Simulation summary

We ran r²SCAN on a carbon atom occupying a silicon lattice site next to the potassium interstitial in alpha-quartz O2Si (charge 0, C1 symmetry, atom: the defect's C, with 3 O and 1 K as neighbours) and found that its single-atom spring constant k_max along the stiffest direction with all other atoms clamped is 51.2 eV/Å², its second-largest eigenvalue of the single-atom Hessian (all other atoms frozen) is 37.6 eV/Å² and its smallest eigenvalue of the on-site force-constant matrix with all other atoms held fixed is 25.0 eV/Å².

When a magnesium atom occupying a silicon lattice site next to interstitial carbon in 4H-CSi (space group P63mc) (4H polytype, charge -2, Cs symmetry, atom: the defect's C, with 1 C, 2 Si and 1 Mg as neighbours) is calculated with r²SCAN, the single-atom spring constant k_max along the stiffest direction with all other atoms clamped is 68.2 eV/Å², the second-largest eigenvalue of the single-atom Hessian (all other atoms frozen) is 22.1 eV/Å² and the smallest eigenvalue of the on-site force-constant matrix with all other atoms held fixed is 13.0 eV/Å².